compound; space group; functional; E_f [eV atom⁻¹]; measured
TiCl; P-3m1; vdW-DF-cx; -1.25; -
Na2LiSb; F-43m; DFT-HSE06; -0.55; -
BaMn2F8; P-1; r2SCAN+rVV10; -3.24; -
Mg2HfSe4; Cmmm; DFT-r2SCAN; -1.48; -
LiFeO2 (lithium iron dioxide); Pna21; DFT-HSE06; -1.95; LiFeO2 (cubic, Fm-3m): formation enthalpy = -769 kJ/mol, or -1.993 eV/atom (298 K)
Ba3Lu2O5Cl2; I4/mmm; DFT-HSE06; -3.14; -
Y4AsP2; P4/mmm; DFT-PBE; -1.33; -
Gd2Ir3Ga; R-3m; DFT-PBE; -0.80; -
Na3MnNbO5; P-1; r2SCAN+U; -2.38; -
NaGaCl4; P212121; r2SCAN+rVV10; -1.69; -
KLaP2S6; P21; DFT-r2SCAN; -1.20; -
GdBe2B4O8(BO3); Pna21; DFT-r2SCAN; -2.87; -
CaDyV2O6; P-1; r2SCAN+U; -3.14; -
CaMnGa; P4/nmm; DFT-r2SCAN; -0.35; -
SbAsTeSe2; P1; r2SCAN+D4; -0.10; -
CrRuBr6; P-62m; r2SCAN+U+rVV10; -0.68; -